Computed values

Formula & Case & Method & Remark & -1/-2 CTL relative to the Si$_{0.5}$Ge$_{0.5}$ VBM [eV] & E$_c$ − E(-1/-2), Si$_{0.5}$Ge$_{0.5}$ [eV] & (-1/-2) charge transition level above the VBM of amorphous SiO$_2$ [eV] & E$_c$ − E(-1/-2), amorphous SiO$_2$ [eV] \\
\hline
near-interface V_Ge in a SiO$_2$/Si$_{0.5}$Ge$_{0.5}$(001) stack (Si$_{0.5}$Ge$_{0.5}$ strained to the Si lattice) & 2.0 angstroms inside the Si$_{0.5}$Ge$_{0.5}$ from interface 2, at a site with 1 Ge and 3 Si bonds & HSE06 & one site in one model; one charge is only metastable; a nearby site is lower; a lower state of another sort isn't counted; the defect moves or rebonds away from this site; includes a wider rearrangement of the stack; not converged with the cell's size; this method missed its lab check & 0.81 & -0.08 & 5.49 & 1.98 \\